Calculated properties

At the ωB97X-D3(BJ) level, the transition state of the gas-phase protolysis Ru(OH)F4 + H2O → Ru(OH)2F3 + HF (quartet path) shows a Ru-F distance (breaking bond) of 2.14 Å, a Ru-F Mayer bond order (breaking bond) of 0.38, a H-O distance (breaking bond) of 1.38 Å, a H-O Mayer bond order (breaking bond) of 0.30, a Ru-O distance (forming bond) of 1.97 Å and a Ru-O Mayer bond order (forming bond) of 0.77.
According to ωB97X-D3(BJ), the gas-phase adduct of Ru(OH)₂F₃ with H₂O preceding protonolysis to Ru(OH)₃F₂ and HF (spin-1/2 state) has a Ru-F distance (bond that the reaction breaks) of 1.93 Å, a Ru-F Mayer bond order (bond that the reaction breaks) of 0.69, a H-O distance (bond that the reaction breaks) of 0.98 Å, a H-O Mayer bond order (bond that the reaction breaks) of 0.95, a Ru-O distance (bond that the reaction forms) of 3.52 Å and a Ru-O Mayer bond order (bond that the reaction forms) of 0.00.
According to ωB97X-D3(BJ), the complex of Ru(SiCl₃)F₄ with SiCl₃F resulting from gas-phase silyl group transfer between RuF₅ and Si₂Cl₆ (spin multiplicity 4) has a Ru-F distance (bond that the reaction breaks) of 3.69 Å, a Ru-F Mayer bond order (bond that the reaction breaks) of 0.00, a Si-Si distance (bond that the reaction breaks) of 4.83 Å, a Si-Si Mayer bond order (bond that the reaction breaks) of 0.00, a Ru-Si distance (bond that the reaction forms) of 2.44 Å and a Ru-Si Mayer bond order (bond that the reaction forms) of 0.80.
According to ωB97X-V, the transition state of the gas-phase ligand exchange RuOF4 + Zn(C2H5)2 → RuO(C2H5)F3 + Zn(C2H5)F (singlet path) has a Ru-F distance (breaking bond) of 1.87 Å, a Ru-F Mayer bond order (breaking bond) of 0.72, a Zn-C distance (breaking bond) of 2.02 Å, a Zn-C Mayer bond order (breaking bond) of 0.77, a Ru-C distance (forming bond) of 2.85 Å and a Ru-C Mayer bond order (forming bond) of 0.27.